First-principles data

When spinel Co3S4 is calculated with DFT-PBEsol, the Co spin moment is 0.00 Bohr magnetons. We ran DFT-PBE on lutetium cobalt boride (LuCo3B2) (P6/mmm, #191) and found that its Co spin moment is 0.00 Bohr magnetons.